DFT results

Within r2SCAN, wz-GaN with a cation-site Gd concentration of 33.3% ((0001) film, ε$_{xx}$ = ε$_{yy}$ = +1%, single SQS cell (Ga$_{32}$Gd$_{16}$N$_{48}$), lowest unconstrained switching pathway found, 48 f.u. switched) (remark: not checked against measurements) is found to have a polarization switching barrier of 45.8 meV per formula unit.

Within LDA, substoichiometric polar Pca2_1 ZrO$_{2}$ with uncompensated oxygen vacancies occupying 1.56% of the O sublattice ((111) thin film, ε$_{biaxial}$ = 0%, Zr$_{32}$O$_{63}$ supercell, coherent switching via Pbcm with oxygen passing through the cation layers) (remark: not checked against measurements) is found to have a polarization switching barrier of 125.7 meV per formula unit, a relative energy of the reversed state (initial state = 0, dopants not redistributed) of 0.2 meV per formula unit and a half of the polarisation reversal 2P_s along the c-axis of 64.9 μC/cm2.

Pca2₁ Hf$_{0.25}$Zr$_{0.75}$O$_{2}$ with 6.25% Ca on cation sites, compensated by vacancies on 3.12% of O sites (fully relaxed at zero stress, one Zr$_{23}$Hf$_{7}$Ca$_{2}$O$_{62}$ special quasirandom structure, uniform switching path that exchanges the polar and spacer layers) was studied in HSE06 on r2SCAN+rVV10 geometries (remark: not checked against measurements), where its polarization switching barrier equals 45.9 meV per formula unit.

Pca2₁ HfO$_{2}$ with 6.25% Gd on cation sites, compensated by vacancies on 1.56% of O sites ((111)-oriented film at -3% epitaxial strain, biaxial, one Hf$_{30}$Gd$_{2}$O$_{63}$ special quasirandom structure, uniform switching through the t-phase) was studied in LDA (remark: not checked against measurements), where its polarization switching barrier equals 42.3 meV per formula unit, its relative energy of the reversed state (initial state = 0, dopants not redistributed) equals 25.9 meV per formula unit and its half of the polarisation reversal 2P_s along the c-axis equals 54.4 μC/cm2.

the polar Pca2₁ phase of Hf$_{0.5}$Zr$_{0.5}$O$_{2}$ with 6.25 cat.% Al and Cl on 3.12% of anion sites (zero stress, single Hf$_{15}$Zr$_{15}$Al$_{2}$O$_{62}$Cl$_{2}$ SQS, lowest-energy unconstrained switching path found, 32 f.u. reversed) was studied in PBEsol (remark: not checked against measurements), where its polarization switching barrier equals 31.3 meV per formula unit.

Within r2SCAN, Pca2₁ HfO$_{2}$ with 12.5% Al on cation sites, compensated by vacancies on 3.12% of O sites ((001) film, -2% biaxial strain, Hf$_{28}$Al$_{4}$O$_{62}$ SQS cell, homogeneous polarization switching via Pbcm with O crossing the cation planes) (remark: not checked against measurements; a more distorted form of the stress-free polar phase is lower) is found to have a polarization switching barrier of 178.1 meV per formula unit, a relative energy of the reversed state (initial state = 0, dopants not redistributed) of 14.2 meV per formula unit and a half of the polarisation reversal 2P_s along the c-axis of 84.1 μC/cm2.

Within LDA, polar orthorhombic (Pca21) Hf0.5Zr0.5O2 with La on 3.12% of the cation sites and H on 1.56% of the anion sites (stress-free, one quasi-random Zr16Hf15LaO63H cell, uniform polarization reversal through the tetragonal structure) (remark: not checked against measurements) is found to have a polarization switching barrier of 57.0 meV per formula unit, a relative energy of the reversed state (initial state = 0, dopants not redistributed) of 13.9 meV per formula unit and a half of the polarisation reversal 2P_s along the c-axis of 53.7 μC/cm2.

Within HSE06 on r2SCAN+rVV10 geometries, (Ca, Si)-codoped w-GaN with Ca on 8.33% and Si on 8.33% of cation sites ((0001) film, -2% biaxial strain, Ga$_{40}$Ca$_{4}$Si$_{4}$N$_{48}$ SQS cell, homogeneous polarization switching via the h-BN-like structure) (remark: not checked against measurements) is found to have a polarization switching barrier of 629.5 meV per formula unit.

polar orthorhombic HfO$_{2}$ (space group Pca2_1) with compensating V_O on 1.56% of O sites and La on 6.25% of cation sites, the dopants filling adjacent cation planes normal to the b axis in turn (mechanically free Hf$_{30}$La$_{2}$O$_{63}$ cell, single-domain switching by way of Pbcm, oxygen traversing the cation layers) was studied in PBEsol (remark: not checked against measurements), where its polarization switching barrier equals 162.4 meV per formula unit, its relative energy of the reversed state (initial state = 0, dopants not redistributed) equals -0.2 meV per formula unit and its half of the polarisation reversal 2P_s along the c-axis equals 66.8 μC/cm2.

Within r2SCAN+rVV10, Pca2₁ HfO$_{2}$ with Y on 6.25% and Ta on 6.25% of the cation sites (biaxially strained (+2%) (001) film, single Hf$_{28}$Y$_{2}$Ta$_{2}$O$_{64}$ SQS, coherent polarization reversal by exchange of the polar and nonpolar spacer layers) (remark: not checked against measurements; the path passes a structure below both polar states) is found to have a polarization switching barrier of 13.7 meV per formula unit.

Within PBEsol, wurtzite AlN with Mg on 8.33% of the cation sites and Ge on 8.33% of the cation sites (stress-free, one quasi-random Al40Mg4Ge4N48 cell, lowest unconstrained path found for polarization reversal in 48 formula units) (remark: not checked against measurements) is found to have a polarization switching barrier of 85.3 meV per formula unit.

(Be, Hf)-codoped w-GaN with Be on 12.5% and Hf on 12.5% of cation sites (zero stress, single Ga$_{36}$Be$_{6}$Hf$_{6}$N$_{48}$ SQS, lowest-energy unconstrained switching path found, 48 f.u. reversed) was studied in r2SCAN (remark: not checked against measurements), where its polarization switching barrier equals 84.7 meV per formula unit.

Within r2SCAN+rVV10, Pca2₁ Hf$_{0.5}$Zr$_{0.5}$O$_{2}$ with 12.5% Eu on cation sites, compensated by vacancies on 3.12% of O sites (zero stress, single Hf$_{14}$Zr$_{14}$Eu$_{4}$O$_{62}$ SQS, homogeneous polarization switching via Pbcm, O ions crossing the cation planes) (remark: not checked against measurements) is found to have a polarization switching barrier of 162.5 meV per formula unit, a relative energy of the reversed state (initial state = 0, dopants not redistributed) of 27.0 meV per formula unit and a half of the polarisation reversal 2P_s along the c-axis of 69.5 μC/cm2.

polar orthorhombic (Pca21) HfO2 with Al on 6.25% of the cation sites and W on 3.12% of the cation sites (stress-free, one quasi-random Hf29Al2WO64 cell, uniform polarization reversal with oxygen crossing the cation planes, through Pbcm) was studied in r2SCAN+rVV10 (remark: not checked against measurements), where its polarization switching barrier equals 165.9 meV per formula unit, its relative energy of the reversed state (initial state = 0, dopants not redistributed) equals 10.4 meV per formula unit and its half of the polarisation reversal 2P_s along the c-axis equals 77.0 μC/cm2.

polar orthorhombic (Pca21) ZrO2 with La on 6.25% of the cation sites and compensating vacancies on 1.56% of the O sites ((001) film at +1% biaxial strain, one quasi-random Zr30La2O63 cell, uniform polarization reversal with the polar and spacer layers swapping roles) was studied in HSE06 on r2SCAN+rVV10 geometries (remark: not checked against measurements), where its polarization switching barrier equals 26.2 meV per formula unit.

Within HSE06 on r2SCAN+rVV10 geometries, Pca2₁ Hf$_{0.75}$Zr$_{0.25}$O$_{2}$ with 6.25% Gd on cation sites, compensated by vacancies on 1.56% of O sites (zero stress, single Hf$_{23}$Zr$_{7}$Gd$_{2}$O$_{63}$ SQS, homogeneous polarization switching via Pbcm, O ions crossing the cation planes) (remark: not checked against measurements) is found to have a polarization switching barrier of 179.9 meV per formula unit.